DFT results

r²SCAN gives wurtzite InN a rms displacement along one axis at 0 K (In) of 0.034 Å and a rms displacement along one axis at 0 K (N) of 0.053 Å.
r2SCAN+rVV10 gives CaAgSb (P63mc) a rms displacement along one axis at 0 K (Ca) of 0.054 Å, a rms displacement along one axis at 0 K (Ag) of 0.048 Å and a rms displacement along one axis at 0 K (Sb) of 0.038 Å.
r2SCAN+rVV10 predicts that orthorhombic Cu2HgSnSe4 (Pmn21, No. 31) has a rms displacement along one axis at 0 K (Cu) of 0.055 Å, a rms displacement along one axis at 0 K (Hg) of 0.045 Å, a rms displacement along one axis at 0 K (Sn) of 0.040 Å and a rms displacement along one axis at 0 K (Se) of 0.044 Å.
r²SCAN predicts that rhombohedral ZnGeF6 (R-3, No. 148) has a rms displacement along one axis at 0 K (Zn) of 0.043 Å, a rms displacement along one axis at 0 K (Ge) of 0.036 Å and a rms displacement along one axis at 0 K (F) of 0.062 Å.
r²SCAN gives orthorhombic Eu2PdH4 (Pnma, No. 62) a rms displacement along one axis at 0 K (Eu) of 0.039 Å, a rms displacement along one axis at 0 K (Pd) of 0.042 Å and a rms displacement along one axis at 0 K (H) of 0.167 Å.
r2SCAN+rVV10 gives monoclinic Tl2ZrS3 (P21/m, No. 11) a rms displacement along one axis at 0 K (Tl) of 0.045 Å, a rms displacement along one axis at 0 K (Zr) of 0.041 Å and a rms displacement along one axis at 0 K (S) of 0.054 Å.
r²SCAN predicts that tetragonal BaSrMg2Si2 (P4mm, No. 99) has a rms displacement along one axis at 0 K (Ba) of 0.040 Å, a rms displacement along one axis at 0 K (Sr) of 0.048 Å, a rms displacement along one axis at 0 K (Mg) of 0.059 Å and a rms displacement along one axis at 0 K (Si) of 0.056 Å.
r2SCAN+rVV10 gives tetragonal KMnSb (P4/nmm, No. 129) a rms displacement along one axis at 0 K (K) of 0.063 Å, a rms displacement along one axis at 0 K (Mn) of 0.050 Å and a rms displacement along one axis at 0 K (Sb) of 0.041 Å.
r²SCAN gives orthorhombic Ag3PSe4 (Pmn21, No. 31) a rms displacement along one axis at 0 K (Ag) of 0.057 Å, a rms displacement along one axis at 0 K (P) of 0.048 Å and a rms displacement along one axis at 0 K (Se) of 0.048 Å.
r2SCAN+rVV10 predicts that monoclinic Pt2GeO6 (C2/m, No. 12) has a rms displacement along one axis at 0 K (Pt) of 0.025 Å, a rms displacement along one axis at 0 K (Ge) of 0.035 Å and a rms displacement along one axis at 0 K (O) of 0.049 Å.
r²SCAN gives hexagonal SrAgAs (P-62m, No. 189) a rms displacement along one axis at 0 K (Sr) of 0.042 Å, a rms displacement along one axis at 0 K (Ag) of 0.050 Å and a rms displacement along one axis at 0 K (As) of 0.043 Å.
r2SCAN+U gives monoclinic LaNiF5 (C2/c, No. 15) a rms displacement along one axis at 0 K (La) of 0.034 Å, a rms displacement along one axis at 0 K (Ni) of 0.041 Å and a rms displacement along one axis at 0 K (F) of 0.073 Å.
r2SCAN+U predicts that SrCo(SeO4)2 (R-3) has a rms displacement along one axis at 0 K (Sr) of 0.050 Å, a rms displacement along one axis at 0 K (Co) of 0.043 Å, a rms displacement along one axis at 0 K (Se) of 0.037 Å and a rms displacement along one axis at 0 K (O) of 0.062 Å.
r²SCAN gives monoclinic Ca2AlSbO6 (P21/c, No. 14) a rms displacement along one axis at 0 K (Ca) of 0.047 Å, a rms displacement along one axis at 0 K (Al) of 0.043 Å, a rms displacement along one axis at 0 K (Sb) of 0.027 Å and a rms displacement along one axis at 0 K (O) of 0.054 Å.
r²SCAN gives trigonal Ag2Sc2TiS6 (P-31m, No. 162) a rms displacement along one axis at 0 K (Ag) of 0.058 Å, a rms displacement along one axis at 0 K (Sc) of 0.047 Å, a rms displacement along one axis at 0 K (Ti) of 0.050 Å and a rms displacement along one axis at 0 K (S) of 0.051 Å.
r²SCAN gives InSiO3 (P-31m) a rms displacement along one axis at 0 K (In) of 0.034 Å, a rms displacement along one axis at 0 K (Si) of 0.040 Å and a rms displacement along one axis at 0 K (O) of 0.050 Å.